{"compound": "γ-TiAl", "system": "+2.4% shear deformation between [001] and [110]", "method": "SCAN", "density of states within about 0.2 eV of the Fermi level [states/eV per atom]": 0.780, "mean Fermi velocity [10⁵ m/s]": 4.094, "energy relative to the unstrained cell [meV/atom]": 3.749, "shear stress [GPa]": 3.162}
{"compound": "B2 FeV", "method": "HLE17", "remark": "doubtful", "net moment [μB per atom]": 0.06, "experimental value": "saturation moment per atom 0.49 μB (CuZn type, 0 K, ordered state)"}
{"compound": "FrAgCu₂Se₂", "space_group": "C2/m", "system": "+2% equibiaxial strain in (010)", "method": "r²SCAN", "static permittivity": 6.7}
{"compound": "Mo3Ru", "space_group": "P4/mmm", "method": "LDA", "volume [Å³ per atom]": 14.6}
{"compound": "BeHg2Se3", "space_group": "Cmc21", "method": "optPBE-vdW", "remark": "doubtful: the gap is so narrow that the bands may be inverted", "hole mass (harmonic mean over directions) [m_e]": 0.087}
{"compound": "BiO2", "space_group": "C2/c", "method": "r²SCAN", "energy of formation [eV per atom]": -1.10}
{"compound": "H4SnNCl3", "space_group": "R3", "method": "PBEsol", "calculated smallest direct gap [eV]": 2.001}
{"compound": "RbLiSnCl6", "space_group": "P312", "method": "PET-OMat-S+D3(BJ) (machine-learned potential)", "volume [Å³ per atom]": 29.3}